{"formula": "Hf₃Ru₂Pd intermetallic", "sg": "P3̄m1, #164", "xc": "r2SCAN with the coupling to phonons", "electronic specific heat coefficient γ calculated with r2SCAN [mJ/(mol K²)]": 13.70}
{"formula": "Co₂AsTe₂", "sg": "P6₃/mmc, #194", "xc": "r2SCAN with the coupling to phonons", "electronic specific heat coefficient γ calculated with r2SCAN [mJ/(mol K²)]": 8.20}
{"formula": "thorium rhodium germanide (ThRh₂Ge₂)", "sg": "P4/nmm, #129", "xc": "r2SCAN with the coupling to phonons", "electronic specific heat coefficient γ calculated with r2SCAN [mJ/(mol K²)]": 11.96}
{"formula": "titanium gallium silicide (TiGa₂Si)", "sg": "I4/mmm, #139", "xc": "r2SCAN with the coupling to phonons", "electronic specific heat coefficient γ calculated with r2SCAN [mJ/(mol K²)]": 7.95}